Q: What does rVV10 give for C2F2O4Xe (C2/m) (-3% isotropic strain within the (100) plane)?
A: The theoretical E_g (direct) is 3.088 eV.

Q: What does SOGGA11 give for Hg3ZnS4 (Amm2) (on the lattice of Hg3ZnSe4)?
A: The theoretical E_g (direct) is 0.489 eV.